DFT results

At the mBJ level, ecandrewsite (zinc metatitanate) (remark: doubtful) shows a mean electron effective mass of 3.28 m_e.
According to r2SCAN+rVV10, tetragonal Pd$_{9}$FeMn$_{2}$ (P4/mmm, no. 123) (remark: doubtful) has a density of states within about 0.4 eV of the Fermi level of 0.669 states/eV per atom and a spin polarisation near the Fermi level of -34.64 %.